Simulation summary

## tetragonal CuRbS (space group P4<sub>2</sub>/m, #84)
r²SCAN results
first-stage gravimetric sulfur release capacity: 5.9 %

## CeIr2Si2 (space group P4/nmm)
r²SCAN results
ΔE<sub>f</sub>: -1.13 eV/atom